| formula | system | functional | remark | result |
|---|---|---|---|---|
| free-standing (101) slab of polar orthorhombic (Pca21) HfO$_{2}$ with 8 cation layers | c as the polar axis, 2 O removed from each side per 36 Å² cell, 2 F added for every O removed | r2SCAN+rVV10 | not checked against measurements; it may have no barrier to the lower form; only metastable | vacuum level difference between the polar faces (positive minus negative) -1.64 eV; ionisation energy change ΔIE from the bare film (bulk band-edge reference, two-face average) 2.42 eV |
| a free-standing (001) film of 6 cation layers cut from polar orthorhombic (Pca21) ZrO2 | polar axis c, with 1 × (OH⁻ added on the positive face and H⁺ added on the negative face) per 27 Å² cell | PBEsol on r2SCAN+rVV10 geometries | not checked against measurements; sensitive to the arrangement of H | vacuum level difference between the polar faces (positive minus negative) -0.01 eV |